Simulation summary

[PBE] ordered Ni3Ga0.5Al0.5 in P4/mmm, 3 GPa: density of states within about 0.2 eV of the Fermi energy = 0.773 states/eV per atom, spin polarization near the Fermi level = -49.52 %, max. atomic spin moment m_s = 0.267 Bohr magnetons